Calculated properties

With HSE06 + spin-orbit coupling, we obtain for the Ga0.1875Al0.8125Sb/In0.6875Ga0.3125As0.5625Sb0.4375 heterojunction (substrate: GaSb(110)) a CBO (In0.6875Ga0.3125As0.5625Sb0.4375 relative to Ga0.1875Al0.8125Sb) of -1.103 eV, a VBO (Ga0.1875Al0.8125Sb relative to In0.6875Ga0.3125As0.5625Sb0.4375) of -0.072 eV, a theoretical bandgap of Ga0.1875Al0.8125Sb of 1.359 eV and a theoretical bandgap of In0.6875Ga0.3125As0.5625Sb0.4375 of 0.184 eV.